{"formula": "an isolated pair of neutral Ru and Ag atoms", "case": "lowest electronic state found, classical scattering by the repulsive part of the potential, Ru striking Ag at rest, by laboratory energy", "xc": "scalar-relativistic r2SCAN", "remark": "not checked against measurements", "elastic stopping cross section at 194 eV [eV Å²]": 472, "elastic stopping cross section at 581 eV [eV Å²]": 911, "elastic stopping cross section at 1937 eV [eV Å²]": 1760, "elastic stopping cross section at 5811 eV [eV Å²]": 2920}
{"formula": "reaction Ru(acac)3* → Ru(acac)2* + acac* on Ru(0001) precovered with 3.8 NH per nm²", "case": "1.59 nm² cell, acac: acetylacetonate", "xc": "RPBE//rev-vdW-DF2", "remark": "the barrier may be too high, as the path starts above the reactants' lowest state; any barrier to entering the layer is left out; DFT didn't follow the whole path", "saddle-point energy with respect to the gaseous reactant [eV]": 2.78}
{"formula": "dissociation of adsorbed COOH into adsorbed CO and OH on Si-terminated hexagonal MoSi2(10-11)", "xc": "harmonic transition-state theory on rev-vdW-DF2", "remark": "this method missed its lab check on barriers; the surface itself rearranges", "log₁₀ of the forward rate constant k_f (s⁻¹) at 200 °C": 3.9, "log₁₀ of the forward rate constant k_f (s⁻¹) at 300 °C": 5.6, "log₁₀ of the forward rate constant k_f (s⁻¹) at 400 °C": 6.7}
{"formula": "clean strained-Ge (001) surface (2×1, −3.0% in-plane strain)", "case": "reaction SiHCl3(g) → SiHCl2* + Cl* (dissociative adsorption; the two halves go to the two atoms of one dimer) at whichever two nearby dimer atoms give the lowest path (bare Ge and bare Ge), surface supercell of 2.41 nm²", "xc": "transition-state theory on HSE06-D3(BJ)//r2SCAN+rVV10", "remark": "r2SCAN+rVV10 missed its lab check on barriers", "decadic logarithm of the rate per available site in 1/s, from the gas phase over the barrier, at 1 Torr and 300 °C": 1.5, "decadic logarithm of the rate per available site in 1/s, from the gas phase over the barrier, at 1 Torr and 400 °C": 1.4, "decadic logarithm of the rate per available site in 1/s, from the gas phase over the barrier, at 1 Torr and 500 °C": 1.4, "log₁₀ of the first-order rate constant for reaction from the adsorbed state, in s⁻¹, at 300 °C": 8.2, "log₁₀ of the first-order rate constant for reaction from the adsorbed state, in s⁻¹, at 400 °C": 8.7, "log₁₀ of the first-order rate constant for reaction from the adsorbed state, in s⁻¹, at 500 °C": 9.1}
{"formula": "SiCH2CHCH2 on Co/Si-terminated CoSi(100)", "xc": "rev-vdW-DF2", "remark": "this method missed its lab check", "ΔE_f (vs. CH4(g), SiH4(g), H2(g)) [eV]": 1.48}
{"formula": "the reaction Mo((CH3)3CNH)((CH3)3CN)(NH)* + H* → Mo((CH3)3CN)(NH)* + (CH3)3CNH2* on Mo/N-terminated β-Mo2N(001)", "xc": "harmonic transition-state theory on r2SCAN+rVV10//rev-vdW-DF2", "remark": "the same calculation in rev-vdW-DF2 missed its lab check on barriers", "log10 of the forward rate constant in site⁻¹ s⁻¹ at 200 °C and unit coverages": -7.4, "log10 of the forward rate constant in site⁻¹ s⁻¹ at 300 °C and unit coverages": -3.8, "log10 of the forward rate constant in site⁻¹ s⁻¹ at 400 °C and unit coverages": -1.3}
{"formula": "baddeleyite-type HfO2", "case": "substitutional Co impurity at the Hf site, charge -2, spin 3/2, about C1 symmetry, nucleus: O with 3 Hf at 2.09 to 2.17 Å and 1 Co at 2.29 Å, 2.29 Å from the atom with the most spin", "xc": "PBEsol on HSE06 geometries", "isotropic ¹⁷O hyperfine constant A_iso [MHz]": -10.3, "anisotropic ¹⁷O hyperfine coupling constant b (A∥ = a + 2b) [MHz]": -2.21, "e²qQ/h for ¹⁷O [MHz]": -1.10, "∫(ρ↑ − ρ↓) dV over the atom's Voronoi cell [electrons]": 0.033}
{"formula": "wurtzite GaN", "sg": "P6_3mc", "case": "substitutional Pt impurity at the Ga site, spin state with total moment 1 μB for defect charge +2 and 2 μB for defect charge +1", "xc": "DFT (r2SCAN)", "remark": "such barriers missed their lab check, and real ones can be far lower", "Marcus electron-capture barrier, q = +2 [eV]": 2.07, "classical hole trapping barrier from configuration-coordinate potential energy curves, defect charge +1 before capture [eV]": 0.07, "Marcus barrier for valence-band hole capture by the +1 charge state [eV]": 0.07}
{"formula": "dissociation of cyclo[CCH2CHCHCHCH2CH2CH]* into cyclo[CCHCH2CH2CHCHCHCH]* and H* on the Si-terminated IrSi(011) surface (axes b < a < c)", "xc": "rev-vdW-DF2", "remark": "not checked against measurements", "surface reaction energy ΔE, each adsorbate in its own cell [eV]": -0.03}
{"formula": "bare monoclinic ZrO2(-111)", "case": "reaction HfCl3* → HfCl2* + Cl* (further dissociation; following HfCl4 → HfCl3* + Cl*; the grafted Hf is bonded to two O of the surface), surface supercell of 1.33 nm²", "xc": "rev-vdW-DF2//r2SCAN+rVV10", "remark": "not checked against measurements", "reaction energy (negative = exothermic) [eV]": 0.60, "E_rxn to the product, at the best site located [eV]": 0.49}
{"formula": "WSi2 (C11b), (433) twin boundary", "xc": "DFT (r2SCAN)", "largest cavity radius, center to nearest nucleus [Å]": 2.12}
{"formula": "single Cu adatom on one layer of pseudomorphic Nb on W(110)", "xc": "RPBE", "remark": "not checked against measurements; the added element's arrangement is assumed", "lowest hopping diffusion barrier [eV]": 0.213}